At the DFT-r2SCAN level, YMgNi [P-62m] shows a formation energy of -0.26 eV/atom.